Computed values

amorphous GaZnO_x (Ga/Zn = 2/1), O atom (bonded to 1 Ga and 2 Zn; 3.68 Å from the defect) at interstitial H (charge +1; as a hydroxyl; nearest metals Ga at 2.3 Å, Zn at 2.6 Å, Zn at 2.6 Å, Ga at 3.0 Å and Zn at 3.3 Å) / r2SCAN (remark: not checked against measurements; a learned potential made the glass; without the cell's charged background, about 0.2 eV higher per unit of positive charge; with the core hole its sign may differ) / initial-state chemical shift of the O 1s binding energy from its mean in the defect-free film -0.13 eV / initial-state O 1s core-level shift (CLS) from the same atom's binding energy in the pristine structure -0.01 eV
amorphous InZnO_x (In/Zn = 2/1), O atom (bonded to 4 In; 3.93 Å from the defect) at an O vacancy holding one H (charge +1; as H on metal; the missing O was bonded to 3 In and 1 Zn; nearest metals Zn at 2.0 Å, In at 2.1 Å, In at 2.2 Å, In at 2.8 Å and In at 3.5 Å) / r2SCAN (remark: not checked against measurements; a learned potential made the glass; without the cell's charged background, about 0.2 eV higher per unit of positive charge; with the core hole its sign may differ) / initial-state chemical shift of the O 1s binding energy from its mean in the defect-free film 0.23 eV / initial-state O 1s core-level shift (CLS) from the same atom's binding energy in the pristine structure -0.07 eV
amorphous InGaO_x (In/Ga = 2/1), O atom (bonded to 4 In; 3.42 Å from the defect) at an O vacancy (charge +2; the missing O was bonded to 3 In; nearest metals In at 2.2 Å, In at 2.3 Å, In at 2.5 Å, In at 3.4 Å and In at 3.4 Å) / r2SCAN (remark: not checked against measurements; a learned potential made the glass; without the cell's charged background, about 0.2 eV higher per unit of positive charge; with the core hole its sign may differ) / initial-state chemical shift of the O 1s binding energy from its mean in the defect-free film 0.89 eV / initial-state O 1s core-level shift (CLS) from the same atom's binding energy in the pristine structure 0.28 eV
amorphous GaZnO_x (Ga/Zn = 5/1), O atom (bonded to 2 Ga and 1 Zn; 3.45 Å from the defect) at an O vacancy holding one H (charge -1; as H on metal; the missing O was bonded to 3 Ga; nearest metals Ga at 1.6 Å, Ga at 1.7 Å, Ga at 2.2 Å, Ga at 3.2 Å and Ga at 3.3 Å) / r2SCAN (remark: not checked against measurements; a learned potential made the glass; metals trap two of the electrons; without the cell's charged background, about 0.2 eV higher per unit of positive charge; with the core hole its sign may differ) / initial-state chemical shift of the O 1s binding energy from its mean in the defect-free film -0.31 eV / initial-state O 1s core-level shift (CLS) from the same atom's binding energy in the pristine structure 0.01 eV
amorphous In-Ga-Zn-O (In:Ga:Zn = 2:3:1), O atom (bonded to 3 In and 1 Zn; 2.65 Å from the defect) at an O vacancy with one H 3.4 Å away (charge -1; as H on metal; the missing O was bonded to 2 In, 1 Ga and 1 Zn; the metals nearest to the vacant site are In at 1.5 Å, In at 1.8 Å, In at 2.6 Å, In at 2.8 Å and Ga at 3.4 Å) / r2SCAN (remark: not checked against measurements; a learned potential made the glass; metals trap two of the electrons, and in HSE06 such forms are almost never as stable as charge +1; without the cell's charged background, about 0.2 eV higher per unit of positive charge; with the core hole its sign may differ) / initial-state chemical shift of the O 1s binding energy from its mean in the defect-free film 0.07 eV / initial-state O 1s core-level shift (CLS) from the same atom's binding energy in the pristine structure 0.28 eV
amorphous Ga-Zn oxide (Ga:Zn = 1:1), O atom (bonded to 1 Ga and 3 Zn; 3.09 Å from the defect) at an O vacancy holding one H (charge +1; as H on metal; the missing O was bonded to 1 Ga and 2 Zn; nearest metals Zn at 1.6 Å, Zn at 1.9 Å, Ga at 2.8 Å, Ga at 3.2 Å and Ga at 3.4 Å) / r2SCAN (remark: not checked against measurements; a learned potential made the glass; includes a lasting rearrangement of the glass; without the cell's charged background, about 0.2 eV higher per unit of positive charge; with the core hole its sign may differ) / initial-state chemical shift of the O 1s binding energy from its mean in the defect-free film 0.50 eV / initial-state O 1s core-level shift (CLS) from the same atom's binding energy in the pristine structure 0.02 eV
am-In2O3, O atom (bonded to 4 In; 2.44 Å from the defect) at interstitial H (charge -1; as a hydroxyl; nearest metals In at 2.6 Å, In at 2.7 Å, In at 2.7 Å, In at 2.9 Å and In at 2.9 Å) / r2SCAN (remark: not checked against measurements; a learned potential made the glass; metals trap two of the electrons, and in HSE06 such forms are almost never as stable as charge +1; includes a lasting rearrangement of the glass; without the cell's charged background, about 0.2 eV higher per unit of positive charge; with the core hole its sign may differ) / initial-state chemical shift of the O 1s binding energy from its mean in the defect-free film -0.34 eV / initial-state O 1s core-level shift (CLS) from the same atom's binding energy in the pristine structure -0.31 eV
amorphous InGaO_x (In/Ga = 1/2), O atom (bonded to 1 In and 3 Ga; to 1 In and 2 Ga without the defect; 2.89 Å from the defect) at interstitial H (charge -1; as a hydroxyl; nearest metals Ga at 2.3 Å, Ga at 2.5 Å, In at 2.5 Å, Ga at 2.9 Å and In at 3.0 Å) / r2SCAN (remark: not checked against measurements; a learned potential made the glass; metals trap two of the electrons, and in HSE06 such forms are almost never as stable as charge +1; includes a lasting rearrangement of the glass; without the cell's charged background, about 0.2 eV higher per unit of positive charge; with the core hole its sign may differ) / initial-state chemical shift of the O 1s binding energy from its mean in the defect-free film -0.18 eV / initial-state O 1s core-level shift (CLS) from the same atom's binding energy in the pristine structure 0.42 eV
amorphous InZnO_x (In/Zn = 1/2), O atom (of a hydroxyl; neighbours Zn at 1.92 Å (which has 4 O), Zn at 2.02 Å (4 O), In at 2.34 Å (6 O); H at 1.031 Å; 1.03 Å from the defect) at interstitial H (charge +1; as a hydroxyl; nearest metals Zn at 2.3 Å, Zn at 2.4 Å, Zn at 2.5 Å, In at 2.6 Å and Zn at 2.7 Å) / r2SCAN (remark: not checked against measurements; a learned potential made the glass; includes a lasting rearrangement of the glass; without the cell's charged background, about 0.2 eV higher per unit of positive charge; with the core hole its sign may differ) / initial-state chemical shift of the O 1s binding energy from its mean in the defect-free film 0.76 eV / initial-state O 1s core-level shift (CLS) from the same atom's binding energy in the pristine structure 0.50 eV
amorphous In-Ga-Zn-O (In:Ga:Zn = 2:1:3), O atom (bonded to 2 In and 2 Zn; 3.49 Å from the defect) at an O vacancy holding one H (charge -1; as H on metal; the missing O was bonded to 1 In and 3 Zn; nearest metals In at 1.6 Å, Zn at 2.0 Å, Zn at 2.0 Å, Zn at 2.2 Å and Zn at 3.1 Å) / r2SCAN (remark: not checked against measurements; a learned potential made the glass; it may ionize in a larger cell; metals trap two of the electrons, and in HSE06 such forms are almost never as stable as charge +1; without the cell's charged background, about 0.2 eV higher per unit of positive charge; with the core hole its sign may differ) / initial-state chemical shift of the O 1s binding energy from its mean in the defect-free film 0.10 eV / initial-state O 1s core-level shift (CLS) from the same atom's binding energy in the pristine structure -0.26 eV
amorphous In-Ga-Zn-O (In:Ga:Zn = 3:1:1), O atom (bonded to 1 In, 1 Ga and 1 Zn; 3.06 Å from the defect) at an O vacancy (charge 0; the missing O was bonded to 2 In and 1 Ga; nearest metals In at 1.6 Å, Ga at 1.7 Å, In at 2.2 Å, In at 3.1 Å and Zn at 3.5 Å) / r2SCAN (remark: not checked against measurements; a learned potential made the glass; with the core hole its sign may differ) / initial-state chemical shift of the O 1s binding energy from its mean in the defect-free film -0.27 eV / initial-state O 1s core-level shift (CLS) from the same atom's binding energy in the pristine structure -0.02 eV
amorphous In-Ga-Zn-O (In:Ga:Zn = 4:1:1), O atom (bonded to 2 In and 1 Ga; 3.96 Å from the defect) at interstitial H (charge -1; as a hydroxyl; nearest metals Ga at 2.4 Å, In at 2.7 Å, In at 2.7 Å, In at 2.9 Å and In at 3.1 Å) / r2SCAN (remark: not checked against measurements; a learned potential made the glass; metals trap two of the electrons, and in HSE06 such forms are almost never as stable as charge +1; includes a lasting rearrangement of the glass; without the cell's charged background, about 0.2 eV higher per unit of positive charge; with the core hole its sign may differ) / initial-state chemical shift of the O 1s binding energy from its mean in the defect-free film 0.61 eV / initial-state O 1s core-level shift (CLS) from the same atom's binding energy in the pristine structure 0.38 eV